{"compound": "rock salt GaN with Mg on 4.17% of the cation sites and Ge on 4.17% of the cation sites", "system": "stress-free, one quasi-random Ga44Mg2Ge2N48 cell", "method": "r2SCAN+rVV10", "Q_Bader(Ga), mean [e]": 1.76, "Q_Bader(Ge), mean [e]": 2.13, "Q_Bader(Mg), mean [e]": 1.72, "Q_Bader(N), mean [e]": -1.77}
{"compound": "GaN in the flat-layer P6_3/mmc-type hexagonal structure (planarity imposed), with Be on 25% and Si on 25% of cation sites", "system": "stress-free, Ga24Be12Si12N48 SQS supercell, one configuration", "method": "r2SCAN+rVV10", "Q_Bader(Ga), mean [e]": 1.70, "Q_Bader(Be), mean [e]": 1.74, "Q_Bader(Si), mean [e]": 3.13, "Q_Bader(N), mean [e]": -2.07}
{"compound": "rock-salt GaN co-doped with 12.5 at.% Li and 12.5 at.% P (cation basis)", "system": "stress-free, Ga36Li6P6N48 SQS supercell, one configuration", "method": "r2SCAN+rVV10", "Q_Bader(Ga), mean [e]": 1.73, "Q_Bader(P), mean [e]": 3.10, "Q_Bader(Li), mean [e]": 0.89, "Q_Bader(N), mean [e]": -1.79}
{"compound": "GaN in the flat-layer P6_3/mmc-type hexagonal structure (planarity imposed), with Mg on 25% and Sn on 25% of cation sites", "system": "stress-free, Ga24Mg12Sn12N48 SQS supercell, one configuration", "method": "r2SCAN+rVV10", "Q_Bader(Ga), mean [e]": 1.68, "Q_Bader(Mg), mean [e]": 1.71, "Q_Bader(Sn), mean [e]": 2.11, "Q_Bader(N), mean [e]": -1.79}
{"compound": "layered hexagonal (held flat) GaN with Sr on 8.33% of the cation sites and Ge on 8.33% of the cation sites", "system": "stress-free, one quasi-random Ga40Sr4Ge4N48 cell", "method": "r2SCAN+rVV10", "Q_Bader(Ga), mean [e]": 1.67, "Q_Bader(Sr), mean [e]": 1.41, "Q_Bader(Ge), mean [e]": 2.08, "Q_Bader(N), mean [e]": -1.68}
{"compound": "Ga-doped antipolar orthorhombic Pbca ZrO2 with 12.5% Ga on the cation sites and 3.12% charge-compensating O vacancies on the O sites", "system": "film constrained in plane to the (111) net of the polar phase, biaxially strained by +2%, own lowest-energy orientation, alloy modeled by one Zr28Ga4O62 SQS", "method": "r2SCAN+rVV10", "Q_Bader(Ga), mean [e]": 1.99, "Q_Bader(Zr), mean [e]": 2.68, "Q_Bader(O), mean [e]": -1.34}
{"compound": "polar o-Hf0.5Zr0.5O2 with 12.5% of the cations replaced by Ga and 3.12% of the O sites left vacant as compensation", "system": "film constrained in plane to the (001) net of the polar phase, biaxially strained by -2%, own lowest-energy orientation, alloy modeled by one Hf14Zr14Ga4O62 SQS", "method": "r2SCAN+rVV10", "Q_Bader(Ga), mean [e]": 2.00, "Q_Bader(Hf), mean [e]": 2.72, "Q_Bader(Zr), mean [e]": 2.68, "Q_Bader(O), mean [e]": -1.35}
{"compound": "Zn+Sn co-substituted GaN in the zinc blende structure (cation site fractions: Zn 8.33%, Sn 8.33%)", "system": "stress-free, Ga40Zn4Sn4N48 SQS supercell, one configuration", "method": "r2SCAN+rVV10", "Q_Bader(Ga), mean [e]": 1.65, "Q_Bader(Sn), mean [e]": 2.01, "Q_Bader(Zn), mean [e]": 1.10, "Q_Bader(N), mean [e]": -1.64}
{"compound": "rock salt GaN with Mg on 25% of the cation sites and W on 8.33% of the cation sites", "system": "stress-free, one quasi-random Ga32Mg12W4N48 cell", "method": "r2SCAN+rVV10", "Q_Bader(Ga), mean [e]": 1.73, "Q_Bader(Mg), mean [e]": 1.72, "Q_Bader(W), mean [e]": 2.61, "Q_Bader(N), mean [e]": -1.80}
{"compound": "dysprosium-doped GaN, rocksalt phase, doping level 4.17% of cation sites", "system": "stress-free, Ga46Dy2N48 SQS supercell, one configuration", "method": "r2SCAN+rVV10", "Q_Bader(Ga), mean [e]": 1.74, "Q_Bader(Dy), mean [e]": 1.95, "Q_Bader(N), mean [e]": -1.75}
{"compound": "GaN in the flat-layer P6_3/mmc-type hexagonal structure (planarity imposed), with Be on 4.17% and Si on 4.17% of cation sites", "system": "stress-free, Ga44Be2Si2N48 SQS supercell, one configuration", "method": "r2SCAN+rVV10", "Q_Bader(Ga), mean [e]": 1.71, "Q_Bader(Be), mean [e]": 1.74, "Q_Bader(Si), mean [e]": 3.12, "Q_Bader(N), mean [e]": -1.76}